Computed values

trigonal Cr₃ReO₈ (P3̄m1) / DFT-HSE06 / calculated band gap: 1.00 eV